Simulation summary

Task: estimate the SevenNet-l3i5 (machine-learned potential) result for a (11$\bar{2}$0)-oriented surface of ordered Mg$_{0.5}$Zn$_{0.5}$O [R3m, rhombohedral] (thickness t = 6.5 Å).
Answer: surface energy γ 1.08 J m-2

Task: estimate the MACE-MPA-0+D3(BJ) (machine-learned potential) result for the (010) surface of Bi4PO4Cl [C2/m] (3.8 Å film).
Answer: surface energy γ 0.60 J m-2